{"formula": "α-cristobalite SiO2(101) with 4.9 single silanols per nm²", "case": "etch step (*O)3SiF + CH2F2(g) → (*O)2SiF2 + *OCH2F (CH2F2 breaking the Si-O back bond), 1.63 nm² cell", "xc": "transition-state theory on ωB97M-V//r²SCAN+rVV10 with a CCSD(T) cluster correction", "remark": "r2SCAN+rVV10 missed its lab check on barriers", "log10 of the rate of crossing the barrier in s⁻¹ (from the gas at 1 Torr, per free site, 25 °C)": -41.5, "log10 of the rate of crossing the barrier in s⁻¹ (from the gas at 1 Torr, per free site, 250 °C)": -23.1, "log10 of the rate of crossing the barrier in s⁻¹ (from the gas at 1 Torr, per free site, 600 °C)": -13.0, "log10 of the rate constant of crossing the barrier in s⁻¹ (from the adsorbed state, 25 °C)": -36.7, "log10 of the rate constant of crossing the barrier in s⁻¹ (from the adsorbed state, 250 °C)": -16.0, "log10 of the rate constant of crossing the barrier in s⁻¹ (from the adsorbed state, 600 °C)": -4.9}
{"formula": "Si(100)-(2×1):H with one H on each dimer atom", "case": "etch step (*Si)2(*SiH)SiH + H2O(g) → (*Si)2(*SiH)Si(OH) + H2(g) (H2O replacing H), 1.18 nm² cell", "xc": "transition-state theory on r²SCAN+rVV10", "remark": "this method missed its lab check on barriers", "log10 of the rate of crossing the barrier in s⁻¹ (from the gas at 1 Torr, per free site, 25 °C)": -19.1, "log10 of the rate of crossing the barrier in s⁻¹ (from the gas at 1 Torr, per free site, 250 °C)": -9.7, "log10 of the rate of crossing the barrier in s⁻¹ (from the gas at 1 Torr, per free site, 600 °C)": -4.6, "log10 of the rate constant of crossing the barrier in s⁻¹ (from the adsorbed state, 25 °C)": -13.4, "log10 of the rate constant of crossing the barrier in s⁻¹ (from the adsorbed state, 250 °C)": -2.7}